Relaxed structures from a DFT study of NF3 adsorbed on bare rutile SnO2(110)

They can include metastable forms and reference structures, such as a clean host or a free molecule. Learned potentials proposed many of the starting structures, and made any amorphous part.

A slab (F3NO96Sn48), relaxed in r2SCAN+rVV10 with the first 72 atoms held:
148
Lattice="11.7086 0 0 4.0184 10.9974 0 0 0 30" pbc="T T F"
O 7.163 0.916 5
O 9.784 2.749 5
O 12.405 4.582 5
O 3.318 6.415 5
O 5.939 8.248 5
O 8.56 10.081 5
Sn 5.852 0 6.164
Sn 8.473 1.833 6.164
Sn 11.095 3.666 6.164
Sn 13.716 5.498 6.164
Sn 4.628 7.331 6.164
Sn 7.25 9.164 6.164
O 9.682 0.104 6.285
O 4.644 1.728 6.286
O 12.303 1.937 6.285
O 7.265 3.561 6.286
O 3.216 3.77 6.285
O 9.886 5.394 6.286
O 5.837 5.603 6.285
O 12.507 7.226 6.286
O 8.458 7.436 6.285
O 3.42 9.059 6.286
O 11.079 9.269 6.285
O 6.041 10.892 6.286
Sn 11.706 0 6.57
Sn 2.619 1.833 6.57
Sn 5.24 3.666 6.57
Sn 7.861 5.498 6.57
Sn 10.482 7.331 6.57
Sn 13.104 9.164 6.57
O 7.163 0.916 7.616
O 9.784 2.749 7.616
O 12.405 4.582 7.616
O 3.318 6.415 7.616
O 5.939 8.248 7.616
O 8.56 10.08 7.616
O 11.706 0 8.556
O 2.619 1.833 8.556
O 5.24 3.666 8.556
O 7.861 5.499 8.556
O 10.482 7.332 8.556
O 13.103 9.165 8.556
Sn 7.163 0.916 9.634
Sn 9.784 2.749 9.634
Sn 12.405 4.582 9.634
Sn 3.317 6.415 9.634
Sn 5.939 8.248 9.634
Sn 8.56 10.081 9.634
O 9.226 0.756 9.745
O 5.099 1.077 9.744
O 11.848 2.589 9.745
O 7.72 2.91 9.744
O 2.76 4.421 9.745
O 10.341 4.743 9.744
O 5.381 6.254 9.745
O 12.962 6.576 9.744
O 8.002 8.087 9.745
O 3.875 8.409 9.744
O 10.623 9.92 9.745
O 6.496 10.242 9.744
Sn 1.308 0.916 9.898
Sn 3.929 2.749 9.898
Sn 6.551 4.582 9.898
Sn 9.172 6.415 9.898
Sn 11.793 8.248 9.898
Sn 14.414 10.081 9.898
O 11.706 0 11.166
O 2.619 1.833 11.166
O 5.24 3.666 11.166
O 7.861 5.498 11.166
O 10.482 7.331 11.166
O 13.104 9.164 11.166
O 7.163 0.925 11.719
O 9.78 2.754 11.724
O 12.396 4.585 11.719
O 3.314 6.421 11.717
O 5.935 8.253 11.718
O 8.555 10.086 11.717
Sn 5.852 0.002 12.98
Sn 8.475 1.838 12.998
Sn 11.089 3.666 12.998
Sn 13.713 5.5 12.98
Sn 4.626 7.334 12.985
Sn 7.247 9.167 12.985
O 9.641 0.162 13.135
O 4.681 1.674 13.148
O 12.263 1.995 13.135
O 3.175 3.828 13.129
O 5.794 5.662 13.131
O 12.545 7.173 13.148
O 8.417 7.496 13.131
O 3.457 9.006 13.148
O 11.038 9.327 13.129
O 6.078 10.839 13.148
Sn 2.616 1.837 13.25
O 7.302 3.508 13.152
Sn 5.236 3.67 13.248
O 9.922 5.341 13.152
Sn 7.857 5.504 13.248
Sn 10.48 7.336 13.248
Sn 13.101 9.168 13.25
Sn 11.703 0.005 13.25
O 7.165 0.902 14.323
O 9.792 2.738 14.349
O 12.417 4.575 14.323
O 3.321 6.41 14.326
O 5.941 8.244 14.328
O 8.564 10.076 14.326
O 11.694 0.017 15.268
O 2.607 1.85 15.268
O 5.216 3.689 15.265
O 7.838 5.532 15.263
O 10.469 7.361 15.265
O 13.091 9.181 15.268
Sn 7.158 0.915 16.304
Sn 12.408 4.586 16.304
Sn 3.318 6.417 16.309
Sn 5.934 8.255 16.311
Sn 8.557 10.08 16.31
Sn 9.774 2.764 16.352
O 7.734 2.857 16.526
O 10.386 4.711 16.529
O 9.174 0.818 16.637
O 5.132 1.023 16.582
O 11.807 2.659 16.637
O 2.721 4.484 16.617
O 5.342 6.318 16.623
O 13.001 6.526 16.582
O 7.956 8.145 16.624
O 3.908 8.358 16.58
O 10.579 9.978 16.617
O 6.532 10.193 16.58
Sn 1.304 0.925 16.715
Sn 3.928 2.752 16.72
Sn 6.546 4.583 16.704
Sn 9.172 6.419 16.705
Sn 11.79 8.251 16.72
Sn 14.407 10.087 16.715
O 2.623 1.826 17.886
O 5.251 3.656 17.883
O 7.898 5.444 17.872
O 10.487 7.318 17.883
O 13.108 9.157 17.886
O 4.028 10.979 17.88
N 9.664 2.909 18.926
F 8.414 2.806 19.458
F 10.155 4.057 19.47
F 10.361 1.933 19.563

A slab (F3NO96Sn48), relaxed in r2SCAN+rVV10 with the first 72 atoms held:
148
Lattice="11.7086 0 0 4.0184 10.9974 0 0 0 30" pbc="T T F"
O 7.163 0.916 5
O 9.784 2.749 5
O 12.405 4.582 5
O 3.318 6.415 5
O 5.939 8.248 5
O 8.56 10.081 5
Sn 5.852 0 6.164
Sn 8.473 1.833 6.164
Sn 11.095 3.666 6.164
Sn 13.716 5.498 6.164
Sn 4.628 7.331 6.164
Sn 7.25 9.164 6.164
O 9.682 0.104 6.285
O 4.644 1.728 6.286
O 12.303 1.937 6.285
O 7.265 3.561 6.286
O 3.216 3.77 6.285
O 9.886 5.394 6.286
O 5.837 5.603 6.285
O 12.507 7.226 6.286
O 8.458 7.436 6.285
O 3.42 9.059 6.286
O 11.079 9.269 6.285
O 6.041 10.892 6.286
Sn 11.706 0 6.57
Sn 2.619 1.833 6.57
Sn 5.24 3.666 6.57
Sn 7.861 5.498 6.57
Sn 10.482 7.331 6.57
Sn 13.104 9.164 6.57
O 7.163 0.916 7.616
O 9.784 2.749 7.616
O 12.405 4.582 7.616
O 3.318 6.415 7.616
O 5.939 8.248 7.616
O 8.56 10.08 7.616
O 11.706 0 8.556
O 2.619 1.833 8.556
O 5.24 3.666 8.556
O 7.861 5.499 8.556
O 10.482 7.332 8.556
O 13.103 9.165 8.556
Sn 7.163 0.916 9.634
Sn 9.784 2.749 9.634
Sn 12.405 4.582 9.634
Sn 3.317 6.415 9.634
Sn 5.939 8.248 9.634
Sn 8.56 10.081 9.634
O 9.226 0.756 9.745
O 5.099 1.077 9.744
O 11.848 2.589 9.745
O 7.72 2.91 9.744
O 2.76 4.421 9.745
O 10.341 4.743 9.744
O 5.381 6.254 9.745
O 12.962 6.576 9.744
O 8.002 8.087 9.745
O 3.875 8.409 9.744
O 10.623 9.92 9.745
O 6.496 10.242 9.744
Sn 1.308 0.916 9.898
Sn 3.929 2.749 9.898
Sn 6.551 4.582 9.898
Sn 9.172 6.415 9.898
Sn 11.793 8.248 9.898
Sn 14.414 10.081 9.898
O 11.706 0 11.166
O 2.619 1.833 11.166
O 5.24 3.666 11.166
O 7.861 5.498 11.166
O 10.482 7.331 11.166
O 13.104 9.164 11.166
O 7.17 0.917 11.718
O 9.787 2.747 11.724
O 12.401 4.576 11.719
O 3.319 6.413 11.717
O 5.94 8.246 11.718
O 8.56 10.078 11.716
Sn 5.853 -0.001 12.977
Sn 8.479 1.835 12.998
Sn 11.091 3.662 13.001
Sn 13.715 5.497 12.979
Sn 4.629 7.33 12.985
Sn 7.25 9.163 12.986
O 9.644 0.158 13.15
O 4.684 1.671 13.132
O 12.265 1.991 13.149
O 7.303 3.505 13.141
O 3.177 3.826 13.143
O 9.925 5.338 13.141
O 5.797 5.659 13.144
O 12.547 7.17 13.134
O 8.419 7.492 13.143
O 3.459 9.001 13.136
O 11.04 9.324 13.143
O 6.082 10.835 13.135
Sn 2.621 1.831 13.248
Sn 5.241 3.664 13.25
Sn 13.104 9.162 13.248
Sn 4.018 10.994 13.248
Sn 7.862 5.497 13.251
Sn 10.484 7.33 13.25
O 7.153 0.916 14.318
O 12.407 4.594 14.323
O 3.315 6.418 14.327
O 5.937 8.25 14.329
O 8.558 10.083 14.326
O 9.779 2.754 14.35
O 2.637 1.817 15.265
O 5.24 3.66 15.268
O 7.862 5.499 15.269
O 10.488 7.328 15.269
O 13.111 9.145 15.267
O 4.032 10.973 15.265
Sn 7.158 0.915 16.297
Sn 12.409 4.584 16.304
Sn 3.32 6.415 16.31
Sn 5.941 8.243 16.311
Sn 8.558 10.078 16.309
Sn 9.788 2.744 16.358
O 11.829 2.643 16.536
O 9.179 0.796 16.551
O 5.136 1.016 16.608
O 7.751 2.845 16.592
O 2.725 4.477 16.591
O 10.392 4.689 16.602
O 5.344 6.307 16.596
O 13.006 6.521 16.612
O 7.966 8.14 16.596
O 3.918 8.353 16.617
O 10.584 9.973 16.59
O 6.533 10.181 16.614
Sn 1.31 0.92 16.703
Sn 3.93 2.748 16.719
Sn 6.555 4.574 16.715
Sn 9.178 6.409 16.718
Sn 11.794 8.248 16.72
Sn 14.412 10.081 16.703
O 11.679 0.041 17.877
O 2.611 1.837 17.883
O 5.239 3.667 17.887
O 7.865 5.492 17.884
O 10.479 7.339 17.887
O 13.1 9.182 17.886
F 9.891 2.746 18.72
N 9.707 1.444 19.487
F 10.741 1.52 20.322
F 8.658 1.795 20.265

A slab (F3NO96Sn48), relaxed in r2SCAN+rVV10 with the first 72 atoms held:
148
Lattice="11.7086 0 0 4.0184 10.9974 0 0 0 30" pbc="T T F"
O 7.163 0.916 5
O 9.784 2.749 5
O 12.405 4.582 5
O 3.318 6.415 5
O 5.939 8.248 5
O 8.56 10.081 5
Sn 5.852 0 6.164
Sn 8.473 1.833 6.164
Sn 11.095 3.666 6.164
Sn 13.716 5.498 6.164
Sn 4.628 7.331 6.164
Sn 7.25 9.164 6.164
O 9.682 0.104 6.285
O 4.644 1.728 6.286
O 12.303 1.937 6.285
O 7.265 3.561 6.286
O 3.216 3.77 6.285
O 9.886 5.394 6.286
O 5.837 5.603 6.285
O 12.507 7.226 6.286
O 8.458 7.436 6.285
O 3.42 9.059 6.286
O 11.079 9.269 6.285
O 6.041 10.892 6.286
Sn 11.706 0 6.57
Sn 2.619 1.833 6.57
Sn 5.24 3.666 6.57
Sn 7.861 5.498 6.57
Sn 10.482 7.331 6.57
Sn 13.104 9.164 6.57
O 7.163 0.916 7.616
O 9.784 2.749 7.616
O 12.405 4.582 7.616
O 3.318 6.415 7.616
O 5.939 8.248 7.616
O 8.56 10.08 7.616
O 11.706 0 8.556
O 2.619 1.833 8.556
O 5.24 3.666 8.556
O 7.861 5.499 8.556
O 10.482 7.332 8.556
O 13.103 9.165 8.556
Sn 7.163 0.916 9.634
Sn 9.784 2.749 9.634
Sn 12.405 4.582 9.634
Sn 3.317 6.415 9.634
Sn 5.939 8.248 9.634
Sn 8.56 10.081 9.634
O 9.226 0.756 9.745
O 5.099 1.077 9.744
O 11.848 2.589 9.745
O 7.72 2.91 9.744
O 2.76 4.421 9.745
O 10.341 4.743 9.744
O 5.381 6.254 9.745
O 12.962 6.576 9.744
O 8.002 8.087 9.745
O 3.875 8.409 9.744
O 10.623 9.92 9.745
O 6.496 10.242 9.744
Sn 1.308 0.916 9.898
Sn 3.929 2.749 9.898
Sn 6.551 4.582 9.898
Sn 9.172 6.415 9.898
Sn 11.793 8.248 9.898
Sn 14.414 10.081 9.898
O 11.706 0 11.166
O 2.619 1.833 11.166
O 5.24 3.666 11.166
O 7.861 5.498 11.166
O 10.482 7.331 11.166
O 13.104 9.164 11.166
O 7.181 0.93 11.72
O 3.298 6.393 11.722
O 5.93 8.265 11.716
O 8.547 10.094 11.716
O 9.822 2.746 11.752
O 12.398 4.548 11.754
Sn 5.86 0.005 12.967
Sn 8.496 1.849 13.025
Sn 13.691 5.482 13.037
Sn 4.619 7.324 12.966
Sn 7.25 9.163 12.986
O 4.679 1.675 13.139
O 7.309 3.515 13.121
Sn 11.095 3.67 13.111
O 5.8 5.666 13.118
O 12.536 7.172 13.128
O 8.414 7.499 13.13
O 3.454 9.002 13.123
O 11.034 9.327 13.122
O 9.645 0.147 13.159
Sn 2.628 1.837 13.227
O 12.28 1.97 13.218
Sn 5.256 3.672 13.217
O 3.187 3.815 13.172
O 9.918 5.349 13.157
Sn 13.094 9.153 13.228
O 6.079 10.842 13.172
Sn 15.715 10.985 13.217
Sn 7.864 5.502 13.254
Sn 10.48 7.331 13.254
O 7.13 0.918 14.313
O 3.333 6.439 14.317
O 5.928 8.261 14.326
O 8.552 10.093 14.325
O 9.763 2.733 14.401
O 12.424 4.598 14.413
O 5.31 3.675 15.222
O 13.082 9.116 15.24
O 2.705 1.785 15.291
O 7.821 5.549 15.268
O 10.45 7.391 15.269
O 4.022 10.875 15.255
Sn 7.156 0.917 16.296
Sn 3.325 6.41 16.301
Sn 5.94 8.244 16.306
Sn 8.565 10.072 16.303
O 9.173 0.743 16.447
O 11.865 2.571 16.381
O 2.792 4.452 16.447
O 10.364 4.695 16.437
Sn 1.272 0.915 16.496
Sn 9.79 2.741 16.479
O 7.712 2.83 16.548
Sn 12.407 4.579 16.509
O 13.049 6.56 16.541
O 5.093 1.026 16.63
Sn 4.009 2.818 16.573
O 5.341 6.313 16.608
O 7.945 8.164 16.625
O 3.924 8.379 16.633
O 10.579 9.987 16.61
Sn 14.338 10.04 16.617
O 6.513 10.233 16.636
Sn 6.585 4.581 16.726
Sn 9.197 6.381 16.705
Sn 11.79 8.22 16.726
O 11.707 0.041 17.849
F 2.599 1.834 17.828
O 5.224 3.66 17.861
O 7.865 5.516 17.89
O 10.466 7.34 17.884
O 13.095 9.19 17.883
F 9.872 2.553 18.419
F 12.516 4.446 18.422
N 11.322 0.953 19.362
O 10.559 0.41 19.95
